DFT results

At the PBE level, a (100) slab of NbSiAs (about 10 Å thick, with Sn for the outermost As) shows a mean density of states in a window of roughly ±0.2 eV centred on EF of 0.499 states/eV per atom.

According to PBE, orthorhombic W2Ti (Fmmm) has a mean density of states in a window of roughly ±0.2 eV centred on EF of 1.016 states/eV per atom and an average Fermi velocity of 4.453 10⁵ m/s.

At the r²SCAN level, the (100) surface of Zr3Ga2 (P4/mbm) (7.3 Å film) shows a mean density of states in a window of roughly ±0.2 eV centred on EF of 1.311 states/eV per atom.

At the PBE level, the (001) surface of monoclinic NbZr (P21/m) (22.6 Å film) shows a mean density of states in a window of roughly ±0.2 eV centred on EF of 1.380 states/eV per atom.